Compound  Symmetry  Functional  Result
trigonal InCdCsCl₆  P312  r2SCAN with spin–orbit coupling  valence spin splitting 25 meV; valence spin splitting coefficient α 0.12 eV Å; conduction spin splitting 0.00 meV
YAgW2O8  P2/c  r²SCAN  bulk modulus 106 GPa
LaSc4Zn5  P4/mmm  r²SCAN  interband ε2 (3 eV) 10; interband ε2 (5 eV) 7.3
Cs2La2CeSe6  C2/m  r2SCAN+rVV10 shifted to the HSE06 gap  refractive index at 589 nm (perpendicular to the ab plane) 2.24; refractive index at 589 nm (along a) 2.58; refractive index at 589 nm (along b) 2.60
trigonal Ti₉C₂O₄  P3̄c1  r²SCAN  states at the Fermi level 0.45 per eV per atom
tetragonal MnMgCaCl₆  P4₂nm  r2SCAN+U  electron density of states mass 7.7 m_e; effective density of conduction states at 300 K 5.4e+20 per cm³; distance to the next conduction band of its spin 0.00 eV; hole density of states mass 20 m_e; effective density of valence states at 300 K 2.3e+21 per cm³; distance to the next valence band of its spin 0.00 eV
trigonal NpNiCeO₆  P3̄1c  r2SCAN+U  mean Bader basin volume (Ce) 16.1 Å³; mean Bader basin volume (Ni) 8.7 Å³; mean Bader basin volume (Np) 13.7 Å³; mean Bader basin volume (O) 13.7 Å³
orthorhombic Zn₂Cu₂Ti  Immm  r²SCAN  formation energy -0.11 eV per atom
cubic PdCs₂H₆  Fm3̄m  r2SCAN with spin–orbit coupling  valence spin splitting 0.00 meV; valence spin splitting coefficient α 0.00 eV Å; conduction spin splitting 0.00 meV; conduction spin splitting coefficient α 0.00 eV Å
monoclinic Co₂Sr₃O₆  C2/m  HSE06  computed least direct gap 2.79 eV
monoclinic VMnI₆  C2/m  r2SCAN+U+rVV10  mean Bader charge (Mn) 1.20 e; mean Bader charge (V) 1.42 e; mean Bader charge (I) -0.44 e
C8H8Br2CoN2S2  C2/c  r2SCAN+rVV10 shifted to the HSE06 gap  refractive index at 589 nm (at 25° from c) 1.77; refractive index at 589 nm (along b) 2.01; refractive index at 589 nm (at 38° from a) 2.30